Within PET-OMAD-S (machine-learned potential), CdCsP [P63/mmc, No. 194] is found to have a G_VRH of 15.48 GPa, a Young's modulus (Voigt–Reuss–Hill average) of 38.81 GPa, an elastic stiffness constant C11 of 64.19 GPa, an elastic stiffness constant C12 of 28.54 GPa, an elastic stiffness constant C13 of 10.45 GPa and an elastic stiffness constant C33 of 31.48 GPa.

copper(I) tetraiodomercurate(II) [P-42m, No. 111] was studied in PET-OMAD-S (machine-learned potential), where its G_VRH equals 9.20 GPa, its Young's modulus (Voigt–Reuss–Hill average) equals 24.18 GPa, its elastic stiffness constant C11 equals 29.71 GPa, its elastic stiffness constant C12 equals 19.98 GPa, its elastic stiffness constant C13 equals 17.29 GPa and its elastic stiffness constant C33 equals 27.42 GPa.

Ag2MgGeS4 [I-4, No. 82] was studied in MACE-MPA-0 (machine-learned potential), where its G_VRH equals 14.36 GPa, its Young's modulus (Voigt–Reuss–Hill average) equals 39.46 GPa, its elastic stiffness constant C11 equals 63.80 GPa, its elastic stiffness constant C12 equals 48.48 GPa, its elastic stiffness constant C13 equals 46.04 GPa and its elastic stiffness constant C33 equals 60.99 GPa.

Within rVV10, Y3BiS4Se2 [Pm] is found to have a G_VRH of 17.58 GPa, a Young's modulus (Voigt–Reuss–Hill average) of 45.24 GPa, an ω_max(Γ) of the simulation cell of 283.7 1/cm, a formation energy referenced to the R-3m phases of Bi2S2Se and Y2S2Se of 5.733 meV/atom and a VRH Poisson's ratio of 0.287.

Within MACE-MPA-0 (machine-learned potential), AlAuTi [P-6m2, No. 187] is found to have a G_VRH of 52.73 GPa, a Young's modulus (Voigt–Reuss–Hill average) of 138.6 GPa, a relative energy E_rel (reference: F-43m structure) of -117.6 meV/atom, a VRH Poisson's ratio of 0.315, a longitudinal wave velocity of the polycrystalline aggregate of 4.676 km/s and a polycrystalline shear wave velocity of 2.432 km/s.

ZnAg2GeS2Te2 [Fmm2, No. 42] was studied in PET-OMAD-S (machine-learned potential), where its G_VRH equals 13.65 GPa, its Young's modulus (Voigt–Reuss–Hill average) equals 37.80 GPa, its VRH Poisson's ratio equals 0.385, its longitudinal wave velocity of the polycrystalline aggregate equals 3.616 km/s, its polycrystalline shear wave velocity equals 1.564 km/s and its Debye temperature from elastic constants equals 179.8 K.

Ti2N2O [Cmc21] was studied in DFT (PBEsol), where its G_VRH equals 28.01 GPa, its Young's modulus (Voigt–Reuss–Hill average) equals 77.07 GPa, its VRH Poisson's ratio equals 0.376, its longitudinal wave velocity of the polycrystalline aggregate equals 7.020 km/s and its polycrystalline shear wave velocity equals 3.130 km/s.

SnNb4C2P [P-6m2, No. 187] was studied in PET-MAD-S 1.6 (machine-learned potential), where its G_VRH equals 83.34 GPa, its Young's modulus (Voigt–Reuss–Hill average) equals 212.7 GPa, its elastic stiffness constant C11 equals 259.5 GPa, its elastic stiffness constant C12 equals 97.50 GPa, its elastic stiffness constant C13 equals 117.4 GPa and its elastic stiffness constant C33 equals 243.2 GPa.